Task: estimate the r²SCAN+rVV10 result for the stibnite antimony(III) sulfide(100) surface.
Answer: surface energy 0.23 J/m²

Q: What does HSE give for Be₂PbSiP₄ (space group I-4)?
A: The calculated band gap is 0.62 eV.